DFT results

| crystal | symmetry | case | theory | result |
|---|---|---|---|---|
| cubic SnNi$_2$U | - | - | LDA | single-crystal elastic constant C44 41.45 GPa; ν (Hill average) 0.364; polycrystalline longitudinal sound velocity 4.443 km/s; transverse acoustic velocity v$_T$ in polycrystalline form 2.057 km/s; θ$_D$^el 274.8 K |
| ordered LiSn$_{0.5}$Ge$_{0.5}$S$_2$ | Cm, no. 8 | - | LAK | calculated lowest direct band-gap energy E$_{dir}$ 2.665 eV |
| Zn$_2$MgBa | R3m, no. 160 | -1% uniaxial deformation along [0001] | r2SCAN | lattice parameter along the a axis 4.508 Å; lattice parameter c 18.59 Å; calculated density 4.451 g/cm3; average nearest-neighbor distance ⟨d$_{NN}$⟩ 2.867 Å; shortest Zn–neighbor distance in the first coordination shell 2.604 Å; maximum distance from Zn to its first-shell neighbors 2.792 Å |
| CuMo$_2$Ti$_3$ | P$\bar{3}$m1, no. 164 | - | MACE-MPA-0 (machine-learned potential) | average volume per atom 15.3 Å³/atom |
| PbPtO4 | P2/m | on the lattice of SnPtO4 | PBEsol | θ$_D$^el 328.5 K |
| ordered BeZnTe$_{0.5}$S$_{1.5}$ | Cm, no. 8 | - | HSE06 | calculated lowest direct band-gap energy E$_{dir}$ 2.232 eV |
| Nb5Ta4Co | P4/mmm | - | PET-OMat-S (machine-learned potential) | heat of formation 0.00 eV atom⁻¹ |
| In2Ga2ZnCuO8 | Pm | -2% uniaxial strain along [010] | PBEsol | calculated bandgap 0.00 eV |